Within r2SCAN+rVV10, iron aluminum antimonide (FeAlSb) (P3m1) (remark: the magnetic order is undecided) is found to have a largest atom-resolved magnetic moment of 2.70 μ_B, a spontaneous magnetization of 0.47 T, an absolute DOS spin polarization at E_F of 6 % and an energy of the lowest non-ferromagnetic order relative to the ferromagnetic state of 0.0 meV per magnetic atom.